antifluorite rubidium monoxide by PBE => Hill-averaged Poisson ratio 0.348, speed of sound (longitudinal, polycrystalline) 2.945 km/s, transverse wave speed cT in a polycrystalline solid 1.421 km/s, elastic-constant Debye temperature TD 158.3 K
zinc-blende gallium phosphide, +0.75% biaxial strain in the (001) plane by PBEsol => Hill-averaged Poisson ratio 0.236, speed of sound (longitudinal, polycrystalline) 6.059 km/s, transverse wave speed cT in a polycrystalline solid 3.562 km/s, elastic-constant Debye temperature TD 431.0 K [observed: unstrained GaP (F-43m): Poisson's ratio 0.31 (single crystal), longitudinal speed of sound 6.32 km/s (298 K), transverse speed of sound 3.75 km/s; unstrained GaP (zincblende, F-43m): Debye temperature 445 K]